Computed values

At the PBE level, the (010) facet of lithium silver bromide LiAg₃Br₄ in C2/m (6.1 Å slab) shows a surface energy of 0.23 J/m2.
According to r²SCAN, a (100)-oriented monoclinic Y₂O₃ surface (4.5 Å slab) (remark: doubtful: it includes the strain energy of another functional's geometry) has a surface energy of 1.38 J/m2. In experiments on Y2O3 (monoclinic, C2/m), the mean surface energy is 2.78 J/m² (surface enthalpy).
At the PBEsol level, the (110) facet of MnCoPdNi intermetallic in Pmm2 (6.4 Å slab) shows a surface energy of 1.95 J/m2.
According to PBEsol, a (112̄0)-oriented HfZrCN surface in R3m (9.7 Å slab) has a surface energy of 3.40 J/m2.
At the PET-OMat-S (machine-learned potential) level, the (100) surface of CeNi2B2C in I4/mmm (3.6 Å film) shows a surface energy of 1.88 J/m2.
At the PBEsol level, a (100)-oriented Pt₂GeSi surface in Pmma (9.9 Å slab) (remark: doubtful: it includes the strain energy of another functional's geometry) shows a surface energy of 0.96 J/m2.
According to PBEsol, a (101̄0)-oriented Ti₃CN₂ surface in P3̄m1 (10.4 Å slab) has a surface energy of 3.38 J/m2.
At the optB88-vdW level, a (110)-oriented Ir surface (4.1 Å slab) (remark: doubtful: it includes the strain energy of another functional's geometry) shows a surface energy of 3.12 J/m2.
At the PET-OMAD-S (machine-learned potential) level, a (010)-oriented α-ZrSi surface in Pnma (3.8 Å slab) shows a surface energy of 2.03 J/m2.
At the r²SCAN level, a (0001)-oriented rhombohedral Bi surface (11.6 Å slab) shows a surface energy of 0.17 J/m2. Experimentally, Bi (phase not stated) has a mean surface energy of 0.55 J/m² (523 K, approximate value).
According to PBE, a (010)-oriented α-SnS surface in Pnma (4.0 Å slab) has a surface energy of 0.23 J/m2.
According to LDA, a (0001)-oriented hcp In surface (10.5 Å slab) (remark: doubtful: it includes the strain energy of another functional's geometry) has a surface energy of 0.45 J/m2. As measured, In (I4/mmm) has a mean surface energy of 0.674 J/m² (high temperature, near melting point).
According to PBEsol, the (100) surface of FeCoB2 in Pmn21 (7.5 Å film) has a surface energy of 3.41 J/m2.
According to r²SCAN, the (110) surface of chalcopyrite CdGeP2 in I-42d (8.1 Å film) has a surface energy of 0.72 J/m2.
According to MACE-MPA-0 (machine-learned potential), a (010)-oriented Ta₃As₂P surface in Imm2 (10.2 Å slab) has a surface energy of 2.29 J/m2.
At the PBEsol level, the (010) facet of CaPtGa intermetallic in Pnma (4.4 Å slab) shows a surface energy of 1.00 J/m2.
At the MACE-MPA-0 (machine-learned potential) level, the (001) facet of MnAu₂ intermetallic in I4/mmm (8.6 Å slab) shows a surface energy of 1.07 J/m2.
According to PBE, the (112̄0) facet of magnesium zinc oxide MgZnO₂ in P3m1 (8.2 Å slab) (remark: doubtful: it includes the strain energy of another functional's geometry) has a surface energy of 1.14 J/m2.
According to vdW-DF2, the (110) surface of Cs2SiF6 in Fm-3m (6.3 Å film) has a surface energy of 0.27 J/m2.
According to PBE, a (311)-oriented V surface in Im3̄m (5.9 Å slab) has a surface energy of 2.72 J/m2. When V (bcc, Im-3m) is measured, the mean surface energy is 2.5 J/m².
According to PBE+D3(BJ), a (100)-oriented SnSiO₄ surface in Pmn2₁ (4.4 Å slab) (remark: doubtful: it includes the strain energy of another functional's geometry) has a surface energy of 1.90 J/m2.
According to revPBE, the (110) facet of gallium phosphide GaP (5.8 Å slab) (remark: doubtful: it includes the strain energy of another functional's geometry) has a surface energy of 0.69 J/m2. In experiments on it, the surface energy is 1.9 J/m² (zinc-blende, (110) face).
At the PBE level, a (112̄0)-oriented ZrSiC₂ surface in R3m (5.0 Å slab) shows a surface energy of 1.57 J/m2.
At the r²SCAN level, the (100) facet of lead cadmium telluride Pb₃CdTe₄ in C2/m (7.3 Å slab) (remark: doubtful: it includes the strain energy of another functional's geometry) shows a surface energy of 0.42 J/m2.
At the LDA level, a (001)-oriented rutile-type IrO₂ surface (6.3 Å slab) shows a surface energy of 3.10 J/m2.
According to PBEsol, the (100) facet of rubidium molybdenum ruthenium arsenide RbMoRuAs₂ in I4̄m2 (7.8 Å slab) (remark: doubtful: it includes the strain energy of another functional's geometry) has a surface energy of 1.22 J/m2.
At the PBEsol level, the (110) facet of Fe₂CoNi intermetallic in P4/mmm (6.8 Å slab) (remark: doubtful: it includes the strain energy of another functional's geometry) shows a surface energy of 2.78 J/m2.
At the r²SCAN level, a (001)-oriented BaGeO₃ surface in P2₁2₁2₁ (12.8 Å slab) shows a surface energy of 0.42 J/m2.
At the PBEsol level, a (001)-oriented anatase-type SnO₂ surface in I4₁/amd (20.8 Å slab) (remark: doubtful: it includes the strain energy of another functional's geometry) shows a surface energy of 1.69 J/m2.
At the PET-OMat-S (machine-learned potential) level, a (100)-oriented B19 MoIr surface in Pmma (6.7 Å slab) shows a surface energy of 2.46 J/m2.
According to PBE, the (001) surface of rutile TiO2 in P42/mnm (7.4 Å film) has a surface energy of 1.59 J/m2. In the lab, TiO2 (rutile, P42/mnm) shows a mean surface energy of 2.2 J/m² (surface enthalpy).
According to LDA, a (001)-oriented TiGeSi surface in C2/c (8.7 Å slab) (remark: doubtful: it includes the strain energy of another functional's geometry) has a surface energy of 2.06 J/m2.